formula & symmetry & method & calculated direct–fundamental quasiparticle gap difference (G₀W₀, electron–hole interaction neglected) [eV] \\
\hline
ordered Mg$_{0.25}$Zn$_{0.75}$Se & I-42m, #121 & G₀W₀@r2SCAN & 0.00 \\
mullite-type Bi$_2$Al$_4$O$_9$ & - & G₀W₀@r2SCAN & 0.00 \\